First-principles data

r²SCAN gives the Σ9 (110) twist grain boundary in fcc Al (remark: not checked against measurements; the cut leaves faces that lie above the crystal's plain ones) a W_sep (work of separation) of 1.65 J/m^2.

r²SCAN predicts that the fcc Cu(111) / 3 B atoms per nm² / fcc Cu(111) junction (listed from the bottom up, close-packed rows parallel, the two leads aligned) (remark: this method missed its lab check; an idealized interface) has a work of separation along the weakest cleavage plane of 3.02 J/m^2.

r²SCAN predicts that the WC-type WC (33-62) twin boundary (remark: not checked against measurements) has a W_sep (work of separation) of 4.62 J/m^2.

r²SCAN gives the Σ25(430)[001] symmetric tilt GB in bcc Mo (remark: not checked against measurements) a W_sep (work of separation) of 4.78 J/m^2.

r²SCAN gives the Σ5 (001) twist grain boundary in bcc W (remark: not checked against measurements) a W_sep (work of separation) of 5.60 J/m^2.

RPBE predicts that the Σ9 (111)/(-1-15)[1-10] asymmetric tilt grain boundary in fcc Ag (remark: not checked against measurements; may depend on the cell's size) has a W_sep (work of separation) of 0.91 J/m^2.

GGA-PBEsol predicts that the Σ13 (320)[001] symmetric tilt grain boundary in fluorite CoSi2 (remark: not checked against measurements; may include another fault beside the boundary; a lower structure may exist; may depend on the cell's size) has a W_sep (work of separation) of 3.16 J/m^2.

r²SCAN predicts that a junction of two B20-phase CoSi(001) electrodes separated by a layer of O with an areal density of 2.6 atoms nm⁻² (bottom-to-top order, close-packed directions parallel) (remark: this method missed its lab check; an idealized interface; the parted faces rebuild) has a work of separation along the weakest cleavage plane of 2.86 J/m^2.

GGA-PBEsol gives the bcc Nb Σ11[1-10](113) symmetric tilt GB (remark: not checked against measurements) a W_sep (work of separation) of 4.22 J/m^2.

RPBE gives the Σ9 (114)[1-10] symmetric tilt grain boundary in fcc Au (remark: not checked against measurements; a lower structure may exist; the work of separation may be too high; may not be converged; may depend on the cell's size) a W_sep (work of separation) of 1.08 J/m^2.

GGA-PBEsol predicts that the (21-31) twin interface in TaN (WC type) (remark: not checked against measurements) has a W_sep (work of separation) of 4.00 J/m^2.

r²SCAN predicts that the Σ39 (752)[-111] symmetric tilt grain boundary in bcc Ta (remark: not checked against measurements) has a W_sep (work of separation) of 4.27 J/m^2.

r²SCAN gives the Σ25 (534)[11-2] symmetric tilt grain boundary in CsCl-type IrAl (remark: not checked against measurements) a W_sep (work of separation) of 3.43 J/m^2.

RPBE predicts that a (21-33) twin in hexagonal close-packed ruthenium (remark: not checked against measurements) has a W_sep (work of separation) of 4.04 J/m^2.

RPBE gives the (213) twin boundary in C11b-structured WSi2 (remark: not checked against measurements) a W_sep (work of separation) of 3.68 J/m^2.

r²SCAN predicts that Σ3 [1-10]((55-7)/(-1-13)) asymmetric tilt GB of fcc Ir (remark: not checked against measurements) has a W_sep (work of separation) of 4.53 J/m^2.

GGA-PBEsol predicts that the Σ9 (221)[1-10] symmetric tilt grain boundary in rock-salt TiN (remark: not checked against measurements) has a W_sep (work of separation) of 3.30 J/m^2.

r²SCAN gives the Σ = 19 (532)[-111] symmetrical tilt boundary in CsCl-type RuAl (remark: not checked against measurements; may depend on the cell's size) a W_sep (work of separation) of 3.97 J/m^2.

GGA-PBEsol gives the (103)[010] STGB in β-Sn (remark: not checked against measurements; the cut leaves faces that lie above the crystal's plain ones; may depend on the cell's size) a W_sep (work of separation) of 0.84 J/m^2.

HSE gives the Σ15 (5-12)[11-2] symmetric tilt grain boundary in diamond-cubic C (remark: not checked against measurements; a lower structure may exist) a W_sep (work of separation) of 6.40 J/m^2.

GGA-PBEsol gives the face-centred cubic Rh(111) / S / face-centred cubic Rh(111) stack with S at 7.1 × 10¹⁴ cm⁻² (layers from bottom to top, close-packed rows in parallel, the two leads related by a twin) (remark: the same calculation in r2SCAN missed its lab check; an idealized interface; the parted faces rebuild) a work of separation along the weakest cleavage plane of 2.75 J/m^2.

r²SCAN predicts that the Σ3 asymmetric [1-10] tilt GB with boundary planes (22-1) and (001) in CsCl-type NiAl (remark: not checked against measurements) has a W_sep (work of separation) of 3.88 J/m^2.

r²SCAN gives a (21-33) twin in hexagonal close-packed osmium (remark: not checked against measurements) a W_sep (work of separation) of 5.67 J/m^2.